DFT results

MACE-MPA-0+D3(BJ) (machine-learned potential) gives Hf2SnGeO8 (Pm) an elastic Debye temperature of 346.7 K.
PET-MAD-S 1.6 (machine-learned potential) predicts that Hf5SnC6 (P-62m) has an elastic Debye temperature of 424.7 K.
MACE-MPA-0 (machine-learned potential) gives ZrHfSiN4 (I2_12_12_1, No. 24) an elastic Debye temperature of 469.5 K.
DFT (PBEsol) gives Zn5S2Se2Te (Imm2, No. 44) an elastic Debye temperature of 285.4 K.
PET-OMat-S (machine-learned potential) gives In2Zn2Se3S (P4/mmm, No. 123) an elastic Debye temperature of 256.4 K.
PET-OMAD-S (machine-learned potential) gives Ga4PSb3 (Amm2, No. 38) an elastic Debye temperature of 259.3 K.
DFT (PBE) predicts that CoMoTa2 (Fm-3m, No. 225) has an elastic Debye temperature of 346.2 K.
SevenNet-0 (machine-learned potential) predicts that Al3GaAs2Sb2 (Pm, No. 6) has an elastic Debye temperature of 249.6 K.
r2SCAN meta-GGA gives InScN2 (P4/mmm, No. 123) an elastic Debye temperature of 636.6 K.
MACE-MPA-0 (machine-learned potential) gives CdMg3O4 (Pm-3m, No. 221) an elastic Debye temperature of 607.5 K.
SevenNet-0 (machine-learned potential) gives NiCoSrBaO5 (Pmmm, No. 47) an elastic Debye temperature of 364.2 K.
DFT-LDA predicts that SnSi2CGe2 (Imm2, No. 44) has an elastic Debye temperature of 468.4 K.
DFT (PBEsol) gives Zn4SSeTe2 (P3m1) an elastic Debye temperature of 253.4 K.
PET-OMAD-S (machine-learned potential) predicts that L12 Au3Pd (Pm-3m, No. 221) has an elastic Debye temperature of 182.7 K.
GFN1-xTB (tight binding) gives Cu2BrCl (P-4m2, No. 115) an elastic Debye temperature of 197.9 K.
bond-order (force field) gives ZnCd3Te4 (P-43m) an elastic Debye temperature of 183.5 K.
DFT (PBEsol) predicts that Cd2SO (P4/mmm, No. 123) has an elastic Debye temperature of 324.1 K.
PET-OMat-S (machine-learned potential) predicts that SnSi2Ge3 (Cm) has an elastic Debye temperature of 341.3 K.
DFT (PBEsol) gives Ga3InAsPSb2 (Cm, No. 8) (remark: doubtful) an elastic Debye temperature of 275.5 K.
PET-OMAD-S (machine-learned potential) predicts that Ag4AlIn3 (P-6m2) has an elastic Debye temperature of 188.3 K.
SevenNet-0 (machine-learned potential) gives SnTaBa2O6 (Fm-3m, No. 225) an elastic Debye temperature of 367.9 K.
PET-MAD-S 1.6+D3(BJ) (machine-learned potential) gives Ca4SeS3 (Pm-3m, No. 221) an elastic Debye temperature of 422.9 K.
DFT (PBE) gives MgZnSiGeO6 (R3) an elastic Debye temperature of 647.9 K.
PET-MAD-S 1.6 (machine-learned potential) gives Al3InAs2Sb2 (Pmm2, No. 25) an elastic Debye temperature of 282.0 K.
MACE-MPA-0+D3(BJ) (machine-learned potential) gives Be2Mg3O5 (Imm2) an elastic Debye temperature of 687.5 K.
PET-MAD-S 1.6 (machine-learned potential) gives SnSeS (Imma, No. 74) an elastic Debye temperature of 251.5 K.
DFT (PBEsol) predicts that ZnHgCdTe3 (Imm2, No. 44) has an elastic Debye temperature of 166.4 K.
SevenNet-0 (machine-learned potential) gives W2CuNa2O8 (P-1, No. 2) an elastic Debye temperature of 295.0 K.
rigid-ion Morse (force field) predicts that Ba2SrCaTi4O12 (I4/mmm) has an elastic Debye temperature of 586.2 K.
DFT (PBE) gives AlGa2InSb2As2 (Cm, No. 8) (remark: doubtful) an elastic Debye temperature of 261.8 K.
DFT-LDA gives Ga4CdZnO8 (F-43m, No. 216) an elastic Debye temperature of 494.0 K.
PET-MAD-S 1.6 (machine-learned potential) predicts that zinc-blende SnSi has an elastic Debye temperature of 273.8 K.